Calculated properties

[r²SCANh] LuHfSbO6 (P321): theoretical minimum vertical gap between the valence and conduction bands = 5.45 eV, bandgap calculated with spin–orbit coupling (SOC) = 5.36 eV, ρ = 8.46 g cm⁻³, formation energy ΔEcp relative to the most competing phases = 41 meV/atom